Computed values

DFT-r2SCAN predicts that HfNi2Ir in P4/mmm has a g(EF) of 0.65 per eV per atom. DFT-r2SCAN predicts that YZr2Co3 in P4/mmm has a g(EF) of 0.38 per eV per atom. DFT-r2SCAN gives Sr₃In₂Al₂ in Immm, orthorhombic a L* (CIELAB colour) of 74, an a* value of 0.00, a b* of 2 and a colour coordinate C* (CIELAB) of 2. Experimentally, CsHg (P-1) has a density of 5.91 g/cm³ (KHg type, triclinic). DFT-r2SCAN predicts that CsHg in P1̄, triclinic has an elastic shear modulus of 2.8 GPa, a modulus of elasticity in tension of 7.4 GPa, a Poisson ratio of 0.33, a theoretical density of 5.67 g cm⁻³, a hydrostatic bulk modulus of 7.3 GPa and a universal anisotropic index of 1.6. DFT-r2SCAN predicts that HfZr₂IrAg₂Al₃ in Amm2, orthorhombic has a mean Bader charge on hafnium atoms of 1.59 e, a mean Bader charge on zirconium atoms of 1.56 e, a mean Bader charge on iridium atoms of -4.17 e, a mean Bader charge on silver atoms of -2.36 e and a mean Bader charge on aluminum atoms of 1.39 e. r2SCAN+U predicts that RbNi(CO₃)₂ in C2/c, monoclinic has a V/N of 13 Å³ per atom. DFT-r2SCAN gives Zr4CN3 in Pm-3m a mean ε2 over 800–2500 nm (interband only, no Drude term) of 13. DFT-r2SCAN gives potassium oxalate in Pbam, orthorhombic an elastic stiffness C11 of 90.0 GPa, an elastic stiffness C12 of 29.1 GPa, an elastic stiffness C13 of 14.8 GPa, an elastic stiffness C22 of 74.5 GPa, an elastic stiffness C23 of 15.4 GPa and an elastic stiffness C33 of 56.1 GPa. DFT-r2SCAN gives Mg3Rh4B2 in P2/m an incompressibility of 139 GPa. DFT-r2SCAN gives Y₆RuIr₅ in Immm, orthorhombic a reflectance at 450 nm of 31 %, a reflectance at 550 nm of 50 %, a reflectance at 633 nm of 66 % and a reflectance at 650 nm of 67 %. DFT-r2SCAN gives RhGeO₄ in I4₁md, tetragonal a volume dependence of the magnetic moment, ∂ln m/∂ln V of 0.09 and a hydrostatic bulk modulus of 256 GPa. DFT-HSE06 gives Sm₃CoGaS₇ in P6₃, hexagonal (remark: 4f levels left out) a theoretical E_gap of 2.0 eV.